Calculated properties

formula  system  functional  remark  result
amorphous oxide of Ga and Zn in the atomic ratio 1:5  Zn atom (bonded to 3 O and 1 H; to 4 O without the defect; 1.79 Å from the defect) at an O vacancy holding one H (charge +1; as H on metal; the missing O was bonded to 1 Ga and 2 Zn; nearest metals Ga at 1.8 Å, Zn at 1.9 Å, Zn at 2.4 Å, Zn at 3.3 Å and Zn at 3.6 Å)  DFT-r2SCAN  such values missed their lab check; a learned potential made the glass; the sign means little, as η is near 1  ⁶⁷Zn quadrupolar coupling constant C_Q -18.7 MHz; EFG asymmetry parameter η 1
amorphous oxide of Ga and Zn in the atomic ratio 1:2  Zn atom (bonded to 4 O at 1.87 to 2.09 Å) (the higher in coupling of 2 such), quenched, defect-free, sample ID 3  LAK on r²SCAN geometries  such values missed their lab check; a learned potential made the glass  ⁶⁷Zn quadrupolar coupling constant C_Q 24.0 MHz